First-principles data

Mg4Ni2SiO8 (space group I4/mmm) / a study of an altermagnet's splitting in HSE06 (with r2SCAN's k-mesh correction) (remark: from a coarse k-mesh) / mean AM spin splitting at the HSE06 level: 0.064 eV